We ran r2SCAN+rVV10 on the etch step (*O)SiF3 + H2O(g) → *OH + SiF3(OH)(g) (H2O breaking the last Si-O back bond; once the site has reacted with 2 HF) on α-quartz SiO2(10-10) with 7.6 vicinal silanols per nm² (1.31 nm² cell) and found that its ΔE_ZPE, adsorbed reactant to TS is -0.10 eV, its ZPE correction to the transition-state energy relative to the separated reactants is 0.02 eV, its zero-point contribution to the adsorption energy of the reactant is 0.11 eV and its ZPE correction to the reaction energy (separated reactants → separated products) is 0.04 eV.